{"compound": "Cu3Si", "space_group": "I4/mmm", "system": "(100) surface, 3.6 Å film", "method": "PBEsol", "computed band gap [eV]": 0.00}